Computed values

crystal	symmetry	functional	surface energy for the energetically favored orientation and termination [J/m²]
CsThRu4As4	P4/mmm	r²SCAN	0.33
monoclinic Sc4K3Te8	C2/m, no. 12	r²SCAN+rVV10	0.12